Compound & Symmetry & System & measured & Theory & Remark & Result \\
\hline
MoNbN2 & P-6m2, no. 187 & +1% biaxial strain in the (0001) plane & - & DFT-PBE & - & atomic volume 10.6 Å^3/atom \\
HfBa3O5 & I4/mcm, no. 140 & - & - & DFT-PBE & doubtful & hole effective mass (harmonic mean over directions) 1.192 m_e \\
BaSrCr2O6 & Fm-3m & +3% biaxial strain in the (001) plane, other dimensions held & - & DFT-PBEsol & - & electronic density of states near the Fermi level (within about 0.2 eV) 0.759 states/eV per atom; maximum local spin moment 1.684 μ_B; strain energy 23.88 meV atom⁻¹; avg. in-plane stress (+ = tension) 10.72 GPa \\
stannite CdCu2SiTe4 & I-42m, no. 121 & at 2 GPa & - & DFT-PBEsol & - & atomic volume 26.4 Å^3/atom \\
Co2Pd3Si10 & I4/mmm & +0.8% biaxial strain in the (001) plane & - & vdW-DF & - & atomic volume 15.9 Å^3/atom \\
A15 Cr3Si & - & - & - & MACE-MPA-0 (machine-learned potential) & - & lowest Γ-point phonon frequency excluding acoustic modes (imaginary reported as negative) 181.2 cm-1 \\
TaS2 & - & sheet & - & WC+SOC & - & electronic density of states near the Fermi level (within about 0.2 eV) 0.697 states/eV per atom \\
Ti2N2O & Cmc21, no. 36 & - & - & DFT-PBE & - & conduction-band effective mass 0.92 m_e \\
IrWO4 & Cmmm & at 5 GPa & - & DFT-PBEsol & - & lattice parameter a 6.484 Å; b-axis lattice constant 6.631 Å; c lattice constant 2.990 Å; D_calc 11.37 g cm⁻³; mean nearest-neighbour (NN) spacing 1.951 Å; mean Ir-site bond distance (CN = 6) 1.993 Å \\
MgCdS2 & R-3m & +1.5% biaxial strain in the (0001) plane, other dimensions held & - & TASK & doubtful & hole effective mass (harmonic mean over directions) 0.737 m_e \\
tetragonal PbTiO3 & P4mm & +1.6% uniaxial strain along [110] & - & AM05 & doubtful: it relaxed to a cell whose proportions differ from the given one's by over 8% & strain energy 1.545 meV atom⁻¹; uniaxial stress σ (positive in tension) 2.237 GPa \\
2H-SiC & P63mc & -1% uniaxial strain along [0001] & unstrained SiC (phase not stated): electron mass = 0.6 m_e & DFT-PBEsol & - & conduction-band effective mass 0.35 m_e \\
Fe3Mn & C2/m, no. 12 & - & - & DFT (LDA) & - & atomic volume 9.7 Å^3/atom \\
HfZrTiN3 & P3m1 & +2% uniaxial strain along [0001] & - & DFT-PBEsol & - & calculated E_gap 0.00 eV \\
Sr2CaO3 & P-3m1 & - & - & GW (G₀W₀@PBE) & - & calculated E_gap 5.20 eV \\
Ru2Ir5Co5 & P3m1 & +3% biaxial strain in the (10-10) plane & - & PET-OMat-S (machine-learned potential) & - & atomic volume 13.6 Å^3/atom \\
CrBaO3 & Pm-3m, no. 221 & on the lattice of BaMoO3 & - & DFT-PBEsol & - & bulk modulus B_0 114 GPa \\
TiSeTe & - & sheet & - & DFT-PBEsol & - & mean nearest-neighbour (NN) spacing 2.596 Å; thickness between the outermost atoms 3.280 Å; lattice parameter a 3.572 Å; mean Ti-site bond distance (CN = 6) 2.640 Å \\
Al2Mg & I4/mmm, no. 139 & at 4 GPa & - & DFT-PBEsol & - & atomic volume 17.0 Å^3/atom \\
BaSrZr2O6 & Amm2 & started as Cm & - & DFT (r2SCAN) & doubtful: it includes the strain energy of another functional's geometry & enthalpy of formation -3.61 eV/atom \\
SrCaF4 & R-3m & - & - & DFT-PBE & - & lowest Γ-point phonon frequency excluding acoustic modes (imaginary reported as negative) 112.6 cm-1 \\
TiNa2Cl6 & Fm-3m, no. 225 & - & - & DFT (LDA) & - & atomic volume 22.0 Å^3/atom \\
Ti3Cu2Ag & Pmmn & - & - & PW91 & - & electronic density of states near the Fermi level (within about 0.4 eV) 0.622 states/eV per atom \\
Mo2W2S7Se & P3m1, no. 156 & - & - & SevenNet-l3i5+D3(BJ) (machine-learned potential) & - & bulk modulus B_0 59 GPa \\